Computed values

Formula & Symmetry & Theory & E_f [eV/atom] \\
\hline
Hf-Ta-Al compound HfTaAl6 & P4/mmm, No. 123 & DFT (r2SCAN) & -0.4 \\
BaLaSi2 & Cmcm & DFT (r2SCAN) & -0.7 \\
Cd4OS3 & Pmn21, No. 31 & DFT (r2SCAN) & -0.9 \\
SrMg2O3 (strontium magnesium oxide) & P-3m1, No. 164 & DFT (r2SCAN) & -2.8 \\
anti-K2NiF4-type Ca4As2O & - & DFT (r2SCAN) & -2.0 \\
Hf5VC3 (hafnium vanadium carbide) & C2/m, No. 12 & DFT (r2SCAN) & -0.6 \\
La8PtGe5 (lanthanum platinum germanide) & I-4, No. 82 & DFT (r2SCAN) & -1.0 \\
Mn-Ni-Sn compound Mn5Ni8Sn3 & R-3m, No. 166 & DFT (r2SCAN) & -0.2 \\
zirconium tin carbide MAX phase & - & DFT (r2SCAN) & -0.9 \\
Ca5Ga2As6 (calcium gallium arsenide) & Pbam, No. 55 & DFT (r2SCAN) & -1.1 \\
Sc3ReO & C2/m & DFT (r2SCAN) & -1.4 \\
body-centered cubic vanadium metal & - & DFT (r2SCAN) & 0.0 \\
Ba6SbP3 & P21/m, No. 11 & DFT (r2SCAN) & -1.3 \\
CaEuAgSi3 (calcium europium silver silicide) & Fmmm, No. 69 & DFT (r2SCAN) & -0.6 \\
Hf5Te4 (hafnium telluride) & I4/m, No. 87 & DFT (r2SCAN) & -0.7 \\
Ti2Ge3Si & Pmma, No. 51 & DFT (r2SCAN) & -0.4 \\